First-principles data

rhombohedral ScInTe$_{3}$ [R3m] was studied in r2SCAN+rVV10, where its exfoliation energy equals 22.8 meV/Å².
Ca2VCl6 [C2/m] was studied in r2SCAN+U+rVV10, where its exfoliation energy equals 10.8 meV/Å².